## bixbyite In2O3 [No. 206], substitutional gallium impurity at the indium site adjacent to an oxygen self-interstitial, charge-state-specific ground-state geometry
hybrid DFT (HSE06) results
remark: the supercell may bias an open shell's anisotropy; not checked against measurements
ε(+2/+1) − E_VBM at ΔV/V = -1.5% (hydrostatic): 0.615 eV
ε(+2/+1) − E_VBM at ΔV/V = +1.5% (hydrostatic): 0.782 eV
E_v-referenced +2/+1 charge-state transition energy at -2% biaxial strain in the (001) plane, most favourable orientation: 0.744 eV
E_v-referenced +2/+1 charge-state transition energy at +2% biaxial strain in the (001) plane, most favourable orientation: 0.873 eV
(+2/+1) charge transition level above the VBM at -1% strain under uniaxial stress along [110], most favorable defect orientation: 0.700 eV
(+2/+1) charge transition level above the VBM at +1% strain under uniaxial stress along [110], most favorable defect orientation: 0.706 eV